crystal & symmetry & case & method & remark & result \\
\hline
amorphous In-Ga oxide (In:Ga = 3:1) & - & In atom (bonded to 6 O; 3.61 Å from the defect) at an O vacancy (charge 0; the missing O was bonded to 2 In and 1 Ga; nearest metals Ga at 1.6 Å, In at 2.2 Å, In at 2.6 Å, Ga at 3.0 Å and In at 3.6 Å) & LAK on r2SCAN geometries & such values missed their lab check, which had only other elements; a learned potential made the glass & C_Q(¹¹⁵In) -99 MHz \\
step in which adsorbed Rh(CH₃)Cl₂ and adsorbed H react to give adsorbed RhCl₂ and adsorbed CH₄ on Rh(111) & - & - & optB88-vdW//rev-vdW-DF2 & the same calculation in rev-vdW-DF2 missed its lab check & activation barrier with respect to the separately adsorbed reactants 0.52 eV \\
intermetallic La₂Ni₃ & #64 & DFT-r2SCAN optimised structure, a0 < c0 < b0 & HSE06 & - & Fermi velocity averaged over the Fermi surface 3.59 ×10⁵ m/s \\
dissociation step *CCHCHCCHC → *CHCCHCHC + *C on the (10-11) facet of Ru & - & - & harmonic transition-state theory on RPBE//rev-vdW-DF2 & the barrier may be too low, as DFT didn't follow the whole path & log₁₀ of the forward rate constant kf (s⁻¹) at 200 °C 0.0; log₁₀ of the forward rate constant kf (s⁻¹) at 300 °C 2.4; log₁₀ of the forward rate constant kf (s⁻¹) at 400 °C 4.1; log10 of the reverse rate coefficient in s⁻¹ per surface site at 300 °C, for unit coverages of the reacting species 1.4 \\
beta-Ga2O3 & C2/m & Cr on Ga's site, charge 0, spin 3/2, on the Ga site with 6 O at a mean 2.00 Å, about Cs symmetry, nucleus: O with 2 Ga at 1.83 Å and 1 Cr at 1.96 Å, 1.96 Å from the atom with the most spin & r2SCAN on HSE06 geometries & - & ¹⁷O quadrupole coupling constant 6.25 MHz; net unpaired spin inside the atomic Voronoi polyhedron 0.036 electrons \\
wurtzite AlN alloyed with In at 16.7% of cation sites, with In filling contiguous (0001) planes in turn & - & fully relaxed Al₄₀In₈N₄₈ supercell, single-domain & r2SCAN+rVV10 & not checked against measurements & elastic stiffness coefficient c11 (Voigt notation) 357 GPa; elastic stiffness coefficient c12 (Voigt notation) 130 GPa; elastic stiffness coefficient c13 (Voigt notation) 107 GPa; elastic stiffness coefficient c33 (Voigt notation) 370 GPa; elastic stiffness coefficient c44 (Voigt notation) 98 GPa \\
gaseous Se(OEt) & - & name: ethoxoselenium & binary-encounter-Bethe (BEB) theory on Hartree-Fock orbitals with an ωB97M-V threshold & not checked against measurements & total ionisation cross section σ_ion for 10 eV electrons 0.189 Å²; total ionisation cross section σ_ion for 12 eV electrons 0.700 Å²; total ionisation cross section σ_ion for 15 eV electrons 1.68 Å²; total ionisation cross section σ_ion for 20 eV electrons 3.86 Å²; total ionisation cross section σ_ion for 30 eV electrons 7.14 Å²; total ionisation cross section σ_ion for 50 eV electrons 9.90 Å² \\
N loss from HCN* to form CH* and N* on the Si-terminated (112) facet of tetragonal-phase MoSi₂ already carrying 16.9 Si adatoms per nm² & - & slab cell with a surface area of 1.24 nm² & harmonic transition-state theory on r2SCAN+rVV10//rev-vdW-DF2 & the same calculation in rev-vdW-DF2 missed its lab check on clean surfaces' barriers; the surface itself rearranges; the layer rearranges into a lower form than its reference; the layer has a lower arrangement that the search missed; the barrier may be too high, as the path starts above the reactants' lowest state; counts from the reactant's rearranged layer; the top may be too high, as its layer is in a higher form than the reactant's & log₁₀ of the forward rate constant kf (s⁻¹) at 200 °C -0.7; log₁₀ of the forward rate constant kf (s⁻¹) at 300 °C 1.7; log₁₀ of the forward rate constant kf (s⁻¹) at 400 °C 3.3; log10 of the reverse rate coefficient in s⁻¹ per surface site at 300 °C, for unit coverages of the reacting species -2.1 \\